At the rev-vdW-DF2 level, atomic N adsorbed on Ru(0001) precovered with 5.9 NH per nm² (1.02 nm² cell) shows a shortest N–Ru bond length between adsorbate and surface of 1.89 Å.

At the rev-vdW-DF2 level, HMe-amd adsorbed on Ru/Si-terminated CsCl-type RuSi(110) (HMe-amd: N,N'-dimethylacetamidine) shows a shortest N–Ru bond length between adsorbate and surface of 2.21 Å, a maximum C-N bond length within the adsorbate of 1.47 Å and a r(C–C) within the adsorbate of 1.51 Å.

At the RPBE level, NO adsorbed on bare RuAl(110) (coverage 1.00 per nm², intact) (remark: at best metastable, as a reacted form is lower in r2SCAN+rVV10) shows a shortest bond from adsorbate N to surface Ru of 1.77 Å.

According to rev-vdW-DF2, (3-aminopropyl)triethoxysilane adsorbed on bare RuO2(110) (coverage 0.85 per nm², intact) (remark: at best metastable, as a reacted form is lower in r2SCAN+rVV10) has a shortest bond from adsorbate N to surface Ru of 2.16 Å.